RPBE ΔSCF on r2SCAN+rVV10 geometries run on bare TiN(100), C atom (bonded to 2 O and C, and to N of the surface) of intact adsorbed tBuCOOH, coverage 0.86 per nm² (remark: not checked against measurements; at best metastable, as a reacted form is lower; the hole is probably overscreened in this small cell) finished: core-level C 1s binding-energy shift (relative to C bonded to 2 O and C in gaseous tBuCOOH, after adding the adsorbate-free surface's work function) = -3.31 eV
r2SCAN ΔSCF on r2SCAN+rVV10 geometries run on bare alpha-Al2O3 (0001), C atom (in C3H9Si; bonded to 3 H and Si; one of 3 alike) of the adsorbed product of the step SiMe3(NMe2) → SiMe3* + NMe2*, adsorption density 0.73 nm⁻² (remark: not checked against measurements; the product may have lower forms) finished: ΔBE(C 1s) vs. C bonded to 3 H and 1 Si in Me3SiNMe2(g) = -1.53 eV, initial-state contribution to ΔE_B(C 1s), referenced to the C site with one Si and 3 H neighbors in (CH3)3SiN(CH3)2(g) = -0.53 eV, final-state (relaxation) part of the C 1s binding-energy shift vs C bound to 3 H and one Si in gaseous (dimethylamino)trimethylsilane = -1.00 eV
r2SCAN ΔSCF on r2SCAN+rVV10 geometries run on bare TiSi2 (001) substrate (C54 phase), C atom (in C2H6N; bonded to 3 H and N; one of 2 alike) of reacted Ta(NMe2)5 (split into C8H24N4Ta (on Si and Ti) and C2H6N (on Ti)), adsorption density 0.64 nm⁻² (remark: not checked against measurements; the thin slab distorts; the surface is metastable, as it has a lower form; other products may be lower) finished: C 1s binding energy shift relative to C bonded to 3 H and N in gas-phase Ta(NMe2)5, with the work function of the adsorbate-free surface added = -1.32 eV, initial-state part of the C 1s shift (relative to C bonded to 3 H and N in gaseous Ta(NMe2)5, after adding the adsorbate-free surface's work function) = 0.61 eV, final-state (screening) part of the C 1s shift (relative to C bonded to 3 H and N in gaseous Ta(NMe2)5, after adding the adsorbate-free surface's work function) = -1.93 eV
PBEsol ΔSCF on r2SCAN+rVV10 geometries run on bare (0001)-oriented ruthenium surface, C atom (in C2H5; bonded to 2 H and C, and to 2 Ru of the surface) of reacted EtI (split into C2H5 (on Ru) and I (on Ru)), adsorption density 0.99 nm⁻² (remark: not checked against measurements; other products may be lower) finished: core-level C 1s binding-energy shift (relative to C bonded to 2 H, C and I in gaseous EtI, after adding the adsorbate-free surface's work function) = -2.38 eV
r2SCAN ΔSCF on r2SCAN+rVV10 geometries run on NiAl(110) (clean surface), C atom (in CH3; bonded to 3 H, and to Al and 2 Ni of the surface) of reacted InMe3 (split into C2H6In (on Al and Ni) and CH3 (on Al and Ni)), adsorption density 1.08 nm⁻² (remark: not checked against measurements; other products may be lower) finished: ΔE_B(C 1s) relative to gas-phase TMIn (C bound to 3 H and In), with Φ of the adsorbate-free surface added to the adsorbate's E_B = -0.50 eV, initial-state part of the C 1s shift (relative to C bonded to 3 H and In in gaseous InMe3, after adding the adsorbate-free surface's work function) = 2.21 eV, final-state (screening) part of the C 1s shift (relative to C bonded to 3 H and In in gaseous InMe3, after adding the adsorbate-free surface's work function) = -2.71 eV
r2SCAN ΔSCF on r2SCAN+rVV10 geometries run on α-cristobalite SiO2(101) with 4.9 single silanols per nm², C atom (in C16H36MgN4; bonded to 2 N and C; one of 2 alike) of reacted bis(N,N'-diisopropylacetamidinato)magnesium (turned into C16H36MgN4 (with H2 from the slab, on O)), coverage 0.61 per nm² (remark: not checked against measurements; other products may be lower) finished: core-level C 1s binding-energy shift (relative to C bonded to 2 N and C in gaseous Mg(iPr-amd)2) = 1.44 eV, initial-state part of the C 1s shift (relative to C bonded to 2 N and C in gaseous Mg(iPr-amd)2) = 1.96 eV, final-state (screening) part of the C 1s shift (relative to C bonded to 2 N and C in gaseous Mg(iPr-amd)2) = -0.52 eV
PBEsol ΔSCF on HSE06 geometries run on SiO2 on the polar planes of SiC (4H polytype, model 3), C atom (bonded to 4 Si at 1.88 Å; 6.4 Å into the 4H-SiC from the interface at the Si face (0001) of 4H-SiC) in a stack (remark: atoms' shifts narrowly missed their lab check; one small model of the interface) finished: ΔE_B(C 1s) referenced to the average line position inside the 4H-SiC layer = -0.02 eV, initial-state C 1s binding-energy shift, referenced to the average in the 4H-SiC interior = -0.02 eV, final-state screening component of the C 1s XPS shift from the mean line in the bulk-like region of the 4H-SiC = 0.00 eV
PBEsol ΔSCF on r2SCAN+rVV10 geometries run on hydroxylated monoclinic ZrO2(-111), with 4.5 bridging OH per nm², C atom (bonded to H, N and C; one of 2 alike) of intact adsorbed pyridine, coverage 0.75 per nm² (remark: not checked against measurements) finished: core-level C 1s binding-energy shift (relative to C bonded to H, N and C in gaseous pyridine) = -0.69 eV
RPBE ΔSCF on r2SCAN+rVV10 geometries run on Mo(110)-(2×1) with 0.5 ML of O in threefold hollow sites, C atom (in C6H16NSi; bonded to H, N and 2 C; one of 2 alike) of reacted SiH3(NiPr2) (split into C6H16NSi (on O) and H (on Mo)), adsorption density 0.89 nm⁻² (remark: not checked against measurements; other products may be lower; the hole is probably overscreened in this small cell) finished: core-level C 1s binding-energy shift (relative to C bonded to H, N and 2 C in gaseous SiH3(NiPr2), after adding the adsorbate-free surface's work function) = -0.50 eV
PBEsol ΔSCF on r2SCAN+rVV10 geometries run on clean monoclinic HfO2(-111) slab, C atom (bonded to 3 H and In, and to Hf of the surface) of intact adsorbed InMe3, adsorption density 0.76 nm⁻² (remark: not checked against measurements) finished: shift in carbon 1s binding energy from that of carbon bonded to 3 H and In in trimethylindium vapour = -0.79 eV
r2SCAN ΔSCF on r2SCAN+rVV10 geometries run on amorphous InGaZnO4 with 6.9 OH per nm², C atom (in C2H6Al; bonded to 3 H and Al; one of 2 alike) of the adsorbed product of the step O-H* + AlMe3 → O-AlMe2* + CH4, coverage 0.86 per nm² (remark: not checked against measurements; one small patch, and a learned potential made the glass; the surface is metastable, as it has a lower form; the product may have lower forms) finished: C 1s binding energy shift relative to C bonded to 3 H and Al in gas-phase trimethylaluminum = -1.66 eV, C 1s BE shift (initial-state only, vs. C bound to 3 H and Al in Me3Al gas) = -0.78 eV, final-state (screening) part of the C 1s shift (relative to C bonded to 3 H and Al in gaseous AlMe3) = -0.88 eV
RPBE ΔSCF on r2SCAN+rVV10 geometries run on 0.25 ML O(fcc)/Ir(111)-(2×2), C atom (bonded to 2 F and C, and to O of the surface) of intact adsorbed hexafluorobutadiene, adsorption density 0.98 nm⁻² (remark: not checked against measurements; at best metastable, as a reacted form is lower; a bond of the surface opens) finished: C 1s core-level shift (CLS) referenced to C with 2 F and one C as neighbors in the free C4F6 molecule, with the surface's pre-adsorption work function added = -1.07 eV
HSE06 ΔSCF on r2SCAN+rVV10 geometries run on AlN(10-10) (clean surface), C atom (bonded to 3 H and Ga; one of 2 alike) of intact adsorbed GaMe3, adsorption density 1.08 nm⁻² (remark: not checked against measurements; partly dissociated, with a bond stretched by over 18%; at best metastable, as a reacted form is lower) finished: E_B(C 1s) − E_B(C 1s, C bonded to 3 H and Ga in gas-phase GaMe3) = -1.17 eV
PBEsol ΔSCF on r2SCAN+rVV10 geometries run on bare Rh(111), C atom (bonded to H, 2 C and Mg; one of 5 alike) of intact adsorbed MgCp2, coverage 1.01 per nm² (remark: not checked against measurements; partly dissociated, with a bond stretched by over 18%; at best metastable, as a reacted form is lower; a charge-transfer final state, so the main line may lie higher) finished: core-level C 1s binding-energy shift (relative to C bonded to H, 2 C and Mg in gaseous MgCp2, after adding the adsorbate-free surface's work function) = -0.42 eV
HSE06 ΔSCF on r2SCAN+rVV10 geometries run on Si(100)-(2×1):H with H–Si–Si–H dimers, C atom (in C2HF3O2; bonded to 2 O and C, and to Si of the surface) of reacted CF3COOH (inserted into a surface Si-Si bond), adsorption density 0.85 nm⁻² (remark: not checked against measurements; other products may be lower) finished: ΔBE(C 1s) vs. C bonded to 2 O and C in CF3COOH(g) = -4.03 eV
r2SCAN ΔSCF run on 4H-SiC in P63mc, C on Si's site next to interstitial H, 4H polytype, charge -1, on the Si site with 4 C at 1.88 to 1.89 Å, atom: C with 1 H at 1.11 Å and 3 C at 1.62 to 1.63 Å, part of the defect (remark: such values missed their lab check; it made C-H's shift too negative) finished: C 1s XPS chemical shift vs. the mean of all carbon sites in the defect-free crystal = 1.14 eV